Calculated properties

polar orthorhombic (Pca21) ZrO2 with Te on 12.5% of the cation sites, stress-free, one quasi-random Zr28Te4O64 cell / r2SCAN+rVV10 (remark: not checked against measurements) / lattice parameter a: 5.326 Å / b-axis lattice parameter: 5.089 Å / cell parameter c: 5.094 Å
layered hexagonal polymorph of AlN (kept unbuckled) containing 2.08% magnesium in its cation sublattice and 2.08% oxygen in its anion sublattice, zero external stress, random alloy modelled by one Al47MgN47O SQS / r²SCAN (remark: not checked against measurements) / lattice parameter a: 3.296 Å / cell parameter c: 4.146 Å